DFT results

Formula; Space group; Case; experiment; Functional; ΔH_f [eV/atom]
B3Cr2; Cmcm, orthorhombic; -; -; DFT (r2SCAN); -0.37
monoclinic lanthanum tantalate; -; -; -; DFT (r2SCAN); -3.53
BiHf2IrPt2SbScSn; Imm2, orthorhombic; -; -; DFT (r2SCAN); -1.05
CdRbSe3Tl; C2, monoclinic; -; -; r²SCAN+rVV10; -0.79
La4PtSe3; Cmmm, orthorhombic; -; -; r²SCAN+rVV10; -1.99
La5Zn2O2; Ima2; -; -; r²SCAN+rVV10; -1.47
B2O3 (boron oxide); P2_12_12_1, orthorhombic; -; B2O3 (phase not stated): formation enthalpy = -2.639 eV/atom (298 K); HSE06+D3; -2.43
Ag2CdGeTe4; I-42m; -; -; HSE06+D3; -0.15
Ti2O3 (titanium(III) oxide); Immm, orthorhombic; -; Ti2O3 (β, R-3c): formation enthalpy = -1520.9 kJ/mol, or -3.1526 eV/atom (298 K); DFT (r2SCAN); -3.16
Fe2OF3; Amm2; -; -; r²SCAN+U; -2.30
BaIn2KNb4O12; R-3m, rhombohedral; -; -; DFT (r2SCAN); -2.57
Cu2GaP3S3Si2Zn; P2, monoclinic; -; -; r²SCAN+rVV10; -0.53
Bi2CaO4; R-3m, rhombohedral; -; -; HSE06+D3; -1.67
O6SnTiTl4; P-1, triclinic; -; -; r²SCAN+U; -1.70
O4RuV; Pc, monoclinic; -; -; DFT (r2SCAN); -1.93
MnTaTe; F-43m, cubic; -; -; r²SCAN+rVV10; -0.01
BaHfSe3; P6_3/mmc, hexagonal; -; -; r²SCAN+U; -1.86
CdK2P2Zn; Pmma, orthorhombic; -; -; r²SCAN+rVV10; -0.51
AgBi5S8; C2/m, monoclinic; -; -; DFT (r2SCAN); -0.40
BOF (boron oxyfluoride); Pnma, orthorhombic; -; B3O3F3 (phase not stated): formation enthalpy = -2454 kJ/mol (298.15 K, solution calorimetry); DFT (r2SCAN); -2.73
Zr5C3N2; I4/mmm; -; -; DFT (r2SCAN); -1.43
O6RbRe2; Fd-3m, cubic; -; -; DFT (r2SCAN); -1.82
RbMnP; P4/nmm; -; -; r²SCAN+rVV10; -0.66
CHf4N3; R-3m, rhombohedral; -; -; DFT (PBEsol); -1.69
ZnNiPt2O4; F222; -; -; r²SCAN+U; -0.97
ThOTe (thorium oxytelluride); P4/nmm, tetragonal; -; -; r²SCAN+rVV10; -2.93
OTcTi3; P4/nmm, tetragonal; -; -; DFT (PBEsol); -1.29
Li6C3Cl2; P21/c; -; -; hybrid DFT (HSE06); -0.68
Ba2FeO4; I4/mmm, tetragonal; -; -; DFT (r2SCAN); -2.44
LiCuSb; P3m1; no spin; -; DFT (r2SCAN); -0.34
Au3GdO6; C2/m, monoclinic; -; -; DFT (r2SCAN); -1.08
Cu2MgTe2; Fdd2, orthorhombic; -; -; DFT (r2SCAN); -0.33